Simulation summary

* pristine ruthenium (0001) substrate, C atom (bonded to 3 H and N; one of 8 alike) of intact adsorbed Zr(NMe2)4, coverage 0.99 per nm²: r²SCAN+rVV10 shortest C–H bond length 1.09 angstrom, max. C-H bond distance 1.11 angstrom, r(C-N) 1.46 angstrom, vertical position with respect to the top non-H surface atom prior to adsorption 2.8 angstrom
* free-standing HfO₂ slab (parent phase: polar orthorhombic Pca21, orientation: (001), cation layers: 6), polar axis c, 1×2 cell, with 2 × (OH⁻ added on the positive face and H⁺ added on the negative face), doped with 1 Y for Hf and 1 interstitial H per 52 Å² cell, dopants in the outermost cation layer at the polarization's negative face: PBEsol on r²SCAN+rVV10 geometries (remark: the same calculation in r2SCAN+rVV10 missed its lab check; includes a lasting rearrangement of the host with the dopants in the middle) energy of segregation from the film centre (negative if exothermic) -1.578 eV per Y
* Mo(110)-(2×1)-O (θ = 1/2, 3-fold hollow sites), C atom (in C8H24N4Ta; bonded to 3 H and N; one of 8 alike) of reacted Ta(NMe2)5 (split into C8H24N4Ta (on Mo and O) and C2H6N (on Mo)), coverage 0.89 per nm²: RPBE ΔSCF on r²SCAN+rVV10 geometries (remark: not checked against measurements; other products may be lower) C 1s binding energy shift relative to C bonded to 3 H and N in gas-phase Ta(NMe2)5, with the work function of the adsorbate-free surface added -0.49 eV
* fcc Cu(111) / C54 TiSi2(001) junction, listed from the bottom up, matched at 13:4 surface cells, strained by up to 2.4%, each crystal's close-packed rows turned from the last one's by 15°, with a the shortest axis and c the longest: PBEsol + Landauer transport (remark: the same calculation in r2SCAN missed its lab check on sharp joins of pure metals; an idealized interface) specific resistance 1.87 fΩ m², average probability that an electron coming from the lower Cu is reflected 72.2 %, average reflection probability of electrons arriving from the overlying TiSi₂ 43.3 %, Landauer conductance per unit cross-sectional area 0.3084 ×10¹⁵ S/m²
* 3C-SiC (space group F4̄3m, #216), point defect Cr_{Si}, in its lowest form at each charge: DFT (r2SCAN) (remark: not checked against measurements) relaxation volume for q = +1, EF at the VBM 1.3 Å³, relaxation volume of the defect with charge +1, electron chemical potential at the CBM 0.9 Å³, lower bound over defect orientations of the formation energy change per unit tensile biaxial strain in the (001) plane, charge +1, Fermi level at VBM -31 meV/%, upper bound over defect orientations of the formation energy change per unit tensile biaxial strain in the (001) plane, charge +1, Fermi level at VBM -12 meV/%, dE_f/dε for uniaxial stress ∥ [110] (ε > 0 in tension, q = +1, EF = E_VBM, min. over orientations) -17 meV/%, max ∂E_form/∂ε for [110] uniaxial stress, tension positive, maximum taken over orientations, charge state q = +1, εF = VBM -6 meV/%
* wurtzite BeO, point defect Cu_{Be}: G0W0@r²SCAN + r²SCAN relaxation energies (remark: less sure for a partly filled d or f shell; the host's gap may be too narrow; not converged with the cell's size; not checked against measurements) charge-state transition level (0/−1) referenced to the VBM 5.41 eV
* hydroxylated bixbyite Y2O3(111), with 3.1 bridging OH per nm², Cl atom (in Cl3Hf; bonded to Hf, and to Y of the surface) of the adsorbed product of the step O-H* + HfCl4 → O-HfCl3* + HCl, coverage 0.52 per nm²: r²SCAN ΔSCF on r²SCAN+rVV10 geometries (remark: its lab check passed, but had no case like this; the product may have lower forms) Cl 2p3/2 XPS binding energy referred to the vacuum level of the surface before adsorption and calibrated to a single measured peak 202.83 eV
* Li/1H-MoSe₂ monolayer with one upper-face Se monovacancy (one Li atom, no substrate): rev-vdW-DF2 on r²SCAN+rVV10 geometries (remark: the same calculation in r2SCAN+rVV10 missed its lab check; the top is a crossing of two electronic states) penetration transition-state energy vs. free atom 1.39 eV, saddle-point energy for permeation through the sheet, relative to an adatom on the pristine sheet 2.80 eV
* ZrAl (space group Cmcm, #63), off-center C on the Al site: LAK + defect scattering theory (remark: not checked against measurements) average residual resistivity per at.% over crystal directions, dilute limit 45.6 μΩ cm per at.%
* pristine iridium (111) substrate, O atom (bonded to H and C) of intact adsorbed HCOOH, coverage 0.98 per nm²: r²SCAN on r²SCAN+rVV10 geometries Q_Bader of O (ground state) -1.22 e, Bader charge on core-ionised O, counting the hole's positive charge -0.79 e, Bader electrons gained by the adsorbate upon core-hole creation (overestimates the charge transfer) 0.60
* gaseous Ge(SiCl3)Cl3, name: trichloro(trichlorosilyl)germane: binary-encounter-Bethe (BEB) theory on Hartree-Fock orbitals with an ωB97M-V threshold (remark: not checked against measurements) total cross section for ionization by electron impact at 12 eV 0.177 Å², total cross section for ionization by electron impact at 15 eV 1.80 Å², total cross section for ionization by electron impact at 20 eV 7.24 Å², total cross section for ionization by electron impact at 30 eV 14.9 Å², total cross section for ionization by electron impact at 50 eV 21.1 Å², total cross section for ionization by electron impact at 70 eV 22.3 Å²
* Σ3 (112)[1-10] symmetric tilt grain boundary in CsCl-type RuAl: LAK + Landauer transport (remark: the same calculation in r2SCAN missed its lab check on pure metals' clean boundaries) specific resistance 0.698 fΩ m², mean electron reflectivity 48.8 %, Landauer conductance per unit cross-sectional area 0.6988 ×10¹⁵ S/m²
* reaction 2 NH2* → NH3* + NH* on Mo/N-terminated β-Mo2N(001): harmonic transition-state theory on r²SCAN+rVV10//rev-vdW-DF2 (remark: the same calculation in rev-vdW-DF2 missed its lab check on barriers; the program warned about an electronic state; the barrier may be too low, as DFT didn't follow the whole path) log10 of the reverse rate coefficient in s⁻¹ per surface site at 300 °C, for unit coverages of the reacting species 7.4
* gaseous AlCl2(hfac)⁻, doublet, anion of: dichloro(hexafluoroacetylacetonato)aluminium: ωB97X-D3(BJ) Hirshfeld charge q(Al) 0.50 e, Hirshfeld charge on each Cl atom -0.31 e, Hirshfeld charge on the hexafluoroacetylacetonato ligand -0.89 e, spin population (Hirshfeld) of the aluminum atom 0.02, Hirshfeld spin population on each Cl atom 0.00, Hirshfeld spin population on the hexafluoroacetylacetonato ligand 0.98
* wurtzite AlN, point defect V_{Al}, charge 0, spin 3/2, about C3v symmetry, nucleus: N with 4 Al at 1.88 to 1.91 Å, 5.04 Å from the atom with the most spin, mean of 3 alike: r²SCAN on HSE06 geometries (remark: in a test radical the isotropic part was over 25% off the all-electron value) ¹⁴N isotropic hyperfine coupling constant 1.01 MHz, dipolar hyperfine coupling T of ¹⁴N (A∥ = A_iso + 2T) 0.58 MHz
* diamond-cubic Ge, point defect Be_{Ge}, charge -2: DFT (r2SCAN) isotropic on-site force constant of Be 8.5 eV/Å²
* wurtzite AlN with 25% Zn and 25% Ti on the cation sublattice, stress-free, one quasi-random Al24Zn12Ti12N48 cell, uniform polarization reversal through the layered hexagonal structure: DFT (PBEsol) (remark: not checked against measurements) polarisation switching barrier 89.3 meV per formula unit, relative energy of the reversed state (initial state = 0, dopants not redistributed) 6.0 meV per formula unit, spontaneous polarization Ps (half the switched charge along c) 124.3 μC/cm2
* the aqueous cleavage of the Ge-O bond of Ge(GeH3)3-OH (a cluster model of germanium) by HF, 3 further explicit waters, etchant at 1 mol/L, direct path with no adduct: LC-ωPBE-D3(BJ)/SMD//B3LYP-D4 (remark: this method missed its lab check; the change with temperature is unreliable) log10 of the per-bond transition state theory rate in s⁻¹ at 80 °C in 1 M etchant 0.2
* O_i in an m-HfO₂(010) stack with TiN(001) electrodes on both sides, 2.3 Å inside the electrode from interface 1, 9.4×10¹³ per cm²: LAK (remark: one site in one model; the defect moves or rebonds away from this site) Bader effective charge of the O atom (negative = electrons gained) -1.42 e
* an isolated pair of neutral Hg and Tl atoms, lowest electronic state found, classical scattering by the repulsive part of the potential, Hg striking Tl at rest, by laboratory energy: scalar-relativistic r²SCAN (remark: not checked against measurements) stopping cross section due to elastic nuclear collisions at 198 eV 624 eV Å², stopping cross section due to elastic nuclear collisions at 594 eV 1240 eV Å², stopping cross section due to elastic nuclear collisions at 1981 eV 2430 eV Å², stopping cross section due to elastic nuclear collisions at 5944 eV 4200 eV Å²
* Mo(NMe2)4 adsorbed on Si0.5Ge0.5(100)-(2×1), with one H on each dimer atom, coverage 0.82 per nm², intact: r²SCAN+rVV10 (remark: the gap nearly closes, so it's sensitive to the cell and method; one random arrangement of the alloy) net Bader charge of the adsorbate 0.09 e, change in vacuum level on adsorption -0.57 eV
* gas-phase dissociative electron attachment e⁻ + ZrCp(NH2)2 → Zr(NH2)2 + Cp⁻: PBE0-D3(BJ)//ωB97X-D3(BJ) (remark: not checked against measurements; a ground state's spin is unsure) thermochemical onset at 0 K 2.80 eV
* F on O's site in amorphous In-Ga-Zn oxide (In:Ga:Zn = 2:1:3), at an O site originally bonded to Ga at 1.87 Å, Zn at 1.97 Å, Zn at 2.02 Å, Zn at 2.20 Å: hybrid DFT (HSE06) (remark: a learned potential made the glass; not checked against measurements; one site in one model) reaction energy for filling the oxygen vacancy with ½F₂ (charge state 0 → +1, Fermi level at the CBM, negative if favorable) -5.04 eV, reaction energy for filling the oxygen vacancy with ½F₂ (charge state +2 → +1, Fermi level at the CBM, negative if favorable) -4.16 eV
* ZrSiO₄ (space group I4₁/amd, #141), point defect Y_{Zr}, in its lowest form at each charge: DFT (r2SCAN) (remark: not checked against measurements) P_min (q = -1, EF at VBM), lowest principal value of the elastic dipole tensor Pij (P > 0 for expansion) 11.5 eV, intermediate principal double-force moment of the defect (elastic dipole, positive = expansive), charge -1, Fermi level at the top of the valence band 11.5 eV, maximum eigenvalue of the elastic dipole tensor Pij for q = -1 and EF = E_VBM (positive = expansive) 12.7 eV